First-principles data

We ran r²SCAN+rVV10 on Mn_5 on unpassivated Si(100) p(2×2) (buckled-dimer reconstruction) (lowest form found, unreacted with the surface) (remark: this method missed its lab check; an atom lies within the surface; includes a change of depth between the clusters; the flat form isn't level) and found that its energy cost of dividing into two surface-bound clusters with 3 and 2 atoms is 0.56 eV.
When Fe_5/β-Si3N4(10-10) with surface NH2 and NH densities of 4.5 and 4.5 nm⁻², respectively (lowest form found, unreacted with the surface) is calculated with DFT (PBEsol) (remark: the same calculation in r2SCAN+rVV10 missed its lab check; rests on an intact structure that is metastable against reacting with the surface), the energy cost of dividing into two surface-bound clusters with 3 and 2 atoms is 3.82 eV.